## the reaction CHNH2* → CHNH* + H* on Si/Ti-terminated Ti5Si3(0001)
optB88-vdW//rev-vdW-DF2 results
remark: the same calculation in rev-vdW-DF2 missed its lab check; the program warned about an electronic state
barrier height from the adsorbed reactant to the transition state: 1.15 eV

## decomposition of surface-bound CH₂CCH to surface-bound CHCCH and hydrogen adatom on Cu(111)
r2SCAN+rVV10//rev-vdW-DF2 results
remark: the same calculation in rev-vdW-DF2 missed its lab check
barrier height from the adsorbed reactant to the transition state: 1.34 eV